MoF6(ads) on C2H5-precovered Mo(110) with a C2H5 areal density of 3.6 × 10^14 cm⁻², 1.12 nm² cell / r2SCAN+rVV10//rev-vdW-DF2 (remark: the same calculation in rev-vdW-DF2 missed its lab check on clean surfaces; the layer rearranges into a higher form than its reference, and a lower one may exist; it binds differently on the clean surface) / E_ads − E_ads(clean surface), positive if weaker -0.43 eV
RuCl2(CO)2 adsorbed on Ru(0001) precovered with 4.9 I per nm², 1.02 nm² cell / RPBE//rev-vdW-DF2 (remark: the same calculation in rev-vdW-DF2 missed its lab check on clean surfaces; it binds differently on the clean surface) / E_ads − E_ads(clean surface), positive if weaker 2.36 eV